{"compound": "Nb3Te2", "space_group": "I4/mmm", "method": "DFT (LDA)", "formation energy [eV per atom]": -0.36}
{"compound": "Cs2CeO3", "space_group": "No. 36", "method": "hybrid DFT (HSE06)", "formation energy [eV per atom]": -2.32}
{"compound": "LiInS2", "space_group": "No. 156", "method": "DFT (r2SCAN)", "formation energy [eV per atom]": -1.08}
{"compound": "Ti6Cr7", "space_group": "No. 166", "method": "DFT (PBEsol)", "formation energy [eV per atom]": -0.03}
{"compound": "Mn3FeAl4", "space_group": "No. 139", "method": "DFT (r2SCAN)", "formation energy [eV per atom]": -0.30}
{"compound": "OsBe7Ge8As16", "space_group": "No. 1", "method": "DFT (r2SCAN)", "formation energy [eV per atom]": -0.15}
{"compound": "K2Zn3SnP4", "space_group": "No. 8", "method": "r²SCAN+rVV10", "formation energy [eV per atom]": -0.45}
{"compound": "Hf2RuOs", "space_group": "No. 225", "method": "r²SCAN+rVV10", "formation energy [eV per atom]": -0.82}
{"compound": "SrAg2SiS4", "space_group": "No. 121", "method": "r²SCAN+rVV10", "formation energy [eV per atom]": -1.02}
{"compound": "Mo6Co7", "space_group": "R-3m", "method": "DFT (r2SCAN)", "formation energy [eV per atom]": 0.08}
{"compound": "ordered K0.75Na0.25H", "space_group": "No. 221", "method": "DFT (r2SCAN)", "formation energy [eV per atom]": -0.25}
{"compound": "TlBa7(O2)8", "space_group": "No. 42", "method": "PBE0", "formation energy [eV per atom]": -1.68}
{"compound": "Cu2PSe4", "space_group": "I-42m", "method": "DFT (r2SCAN)", "formation energy [eV per atom]": -0.18}
{"compound": "Fe3Al2Ge", "space_group": "No. 164", "system": "non-spin-polarized", "method": "r²SCAN+rVV10", "formation energy [eV per atom]": -0.04}
{"compound": "IrCd7In16Ge8As32", "space_group": "No. 42", "method": "r²SCAN+rVV10", "formation energy [eV per atom]": -0.21}
{"compound": "Zr8TaSi7O32", "space_group": "No. 82", "method": "PBE0", "formation energy [eV per atom]": -3.18}
{"compound": "Rh2GaGe2", "space_group": "No. 164", "method": "DFT (r2SCAN)", "formation energy [eV per atom]": -0.44}
{"compound": "PtSi7O16", "space_group": "No. 5", "method": "DFT (r2SCAN)", "formation energy [eV per atom]": -2.57}
{"compound": "CaAlTaO5", "space_group": "C2/c", "method": "DFT (PBEsol)", "formation energy [eV per atom]": -3.09}
{"compound": "In24SnSi23O72", "space_group": "P312", "method": "DFT (r2SCAN)", "formation energy [eV per atom]": -2.33}
{"compound": "Y32Si45", "space_group": "No. 35", "system": "non-spin-polarized", "method": "DFT (r2SCAN)", "formation energy [eV per atom]": -0.77}
{"compound": "TaCuGe2", "space_group": "No. 129", "method": "DFT (r2SCAN)", "formation energy [eV per atom]": -0.16}
{"compound": "Li2Sr3Bi4O12", "space_group": "P1", "system": "no spin", "method": "DFT (r2SCAN)", "formation energy [eV per atom]": -1.86}
{"compound": "Ba3BiN", "space_group": "No. 194", "method": "r²SCANh", "formation energy [eV per atom]": -1.06}
{"compound": "Y2PS", "space_group": "No. 166", "method": "r²SCAN+rVV10", "formation energy [eV per atom]": -2.17}
{"compound": "Na2InAlS4", "space_group": "I-4", "method": "r²SCAN+rVV10", "formation energy [eV per atom]": -1.23}
{"compound": "Rb3Hg2Cl2F5", "space_group": "No. 139", "method": "DFT (r2SCAN)", "formation energy [eV per atom]": -2.10}
{"compound": "Bi2TeS2", "space_group": "No. 160", "method": "r²SCANh", "formation energy [eV per atom]": -0.35}
{"compound": "Gd2Co7", "space_group": "No. 166", "method": "DFT (r2SCAN)", "formation energy [eV per atom]": -0.08}
{"compound": "Al31Si", "space_group": "Pm-3m", "system": "no spin", "method": "DFT (r2SCAN)", "formation energy [eV per atom]": 0.02}
{"compound": "InGa24Al7N32", "space_group": "P1", "method": "r²SCANh", "formation energy [eV per atom]": -0.86}
{"compound": "AgAlSnS4", "space_group": "No. 82", "method": "DFT (r2SCAN)", "formation energy [eV per atom]": -0.70}